Computed values

## fluorite-type AuGa$_2$
GGA-PBE results
density of states within about 0.2 eV of the Fermi energy: 0.325 states/eV per atom
average Fermi velocity: 11.32 10⁵ m/s
modulus of rigidity (Hill average): 17.36 GPa
E$_{Hill}$: 48.16 GPa
elastic stiffness coefficient c$_{11}$: 86.07 GPa
elastic stiffness coefficient c$_{12}$: 63.95 GPa

## Cr3Ag4CdO8 in R-3m
r²SCAN results
magnetization M: 0.5 μB per atom

## alpha-gallium arsenate, under biaxial strain of +1% in the (0001) plane
GGA-PBE results
perpendicular strain ε$_⊥$ along the (0001) normal: -0.537 %

## Sn$_2$SiGeO$_8$ in Pmmm, no. 47, under uniaxial strain of +0.5% in the [100] direction
PET-MAD-S 1.6+D3(BJ) (machine-learned potential) results
volume per atom: 10 A^3/atom

## LiRuN in P6$_3$mc, no. 186
GGA-PBEsol results
remark: without LO-TO splitting
ω$_{max}$(Γ): 653 cm⁻¹

## cubic double perovskite Ba$_2$ScTaO$_6$
GGA-PBE results
electron effective mass m*: 0.58 mₑ

## Si$_2$As$_2$O in Cmc2$_1$, no. 36, under biaxial strain of -1.5% in the (100) plane
GGA-PBEsol results
maximum first-shell bond length around oxygen: 1.674 Å
perpendicular strain ε$_⊥$ along the (100) normal: 0.380 %

## GaNb2AsS4 in P-3m1
vdW-DF-C09 results
calculated E$_g$: 0.0 eV

## vanadium(III) oxychloride, ultrathin sheet, isotropic in-plane strain of +2%
HSE06 results
calculated E$_g$: 2.5 eV

## PdNi$_3$ in P4/mmm, no. 123, under uniaxial strain of -2.4% in the [110] direction
GGA-PBE results
average Poisson strain: 0.954 %

## BaFe$_9$As$_2$P$_3$ in P6$_3$/mmc, no. 194
GGA-PBE results
magnetization M: 0.8 μB per atom

## AsSbSeTe$_2$ in R3m, no. 160
LDA results
remark: without LO-TO splitting
ω$_{max}$(Γ): 202 cm⁻¹

## ScTiN$_2$ in P4/mmm, no. 123, 15 GPa
rSCAN results
density of states within about 0.2 eV of the Fermi energy: 0.260 states/eV per atom
average Fermi velocity: 7.155 10⁵ m/s

## SbAsTa$_2$O$_8$ in P1, no. 1
HSEsol results
calculated E$_g$: 3.4 eV

## O6 Ru1 Sn1 Sr2 in I4/m, tetragonal, -2.4% axial strain in the [100] direction
GGA-PBE results
remark: not the ground state
volume per atom: 13 A^3/atom

## niobium phosphide in F$\bar{4}$3m, no. 216
revPBE results
remark: doubtful: it includes the strain energy of another functional's geometry
total energy with respect to the I41md structure: 915.7 meV per atom

## AgCd2CCl in Imma, Ima2 order
r²SCAN results
volume per atom: 19 A^3/atom

## SnSi5 in Imm2
GFN1-xTB (tight binding) results
volume per atom: 23 A^3/atom

## MgZn$_3$O$_4$ in Pmm2, no. 25, under uniaxial strain of -0.8% in the [100] direction
GGA-PBE results
maximum first-shell bond length around zinc: 2.005 Å
average Poisson strain: 0.277 %

## Si$_6$GeC$_5$ in P31m, no. 157
GGA-PBE results
electron effective mass m*: 0.32 mₑ

## In5As4Sb in R3m
GGA-PBE results
volume per atom: 31 A^3/atom

## PbZnSiS$_4$ in R3m, no. 160
MACE-MPA-0 (machine-learned potential) results
remark: doubtful: it includes the strain energy of another functional's geometry
E$_f$: -0.3 eV per atom

## NbMoN$_2$ in Pmm2, no. 25
GGA-PBEsol results
E$_f$: -1.0 eV per atom

## In$_2$Al$_3$P$_5$ in Imm2, no. 44, under biaxial strain of +2% in the (100) plane
GGA-PBEsol results
E$_{strained}$ − E$_{unstrained}$: 8.524 meV per atom
direction-averaged in-plane stress σ$_{ip}$ (positive for tension): 3.021 GPa

## WMoS$_4$ in P$\bar{6}$m2, no. 187
rev-vdW-DF2 results
elastic stiffness coefficient c$_{33}$: 52.82 GPa
elastic stiffness coefficient c$_{44}$: 17.09 GPa
Poisson's ratio (Voigt–Reuss–Hill average): 0.212

## Ba2Pt5Pd5 in Cmmm, -1.5% biaxial strain in the (001) plane
GGA-PBEsol results
density of states within about 0.4 eV of the Fermi energy: 0.725 states/eV per atom
E$_{strained}$ − E$_{unstrained}$: 7.671 meV per atom
direction-averaged in-plane stress σ$_{ip}$ (positive for tension): -4.183 GPa

## TiNbCu$_2$ in Pmm2, no. 25
LDA results
remark: doubtful: it includes the strain energy of another functional's geometry
E$_f$: 0.2 eV per atom

## PbMo5Ge6 in P3m1
GGA-PBE results
E$_f$: 0.4 eV per atom

## LiBiS$_2$ in R$\bar{3}$m, no. 166
GGA-PBE results
volume per atom: 22 A^3/atom

## CsInV2O7 in #13
PBE+U results
unit-cell edge length a: 8.939 Å
lattice constant b: 5.286 Å
cell length c: 7.159 Å
∠(a, c) of the conventional cell: 100.6 degrees

## lanthanum lutetium oxide in P3m1, no. 156, under biaxial strain of -1.6% in the (0001) plane
LDA results
E$_{strained}$ − E$_{unstrained}$: 6.742 meV per atom
direction-averaged in-plane stress σ$_{ip}$ (positive for tension): -4.815 GPa

## GeSn$_5$N$_8$ in Pm, no. 6
GGA-PBEsol results
volume per atom: 16 A^3/atom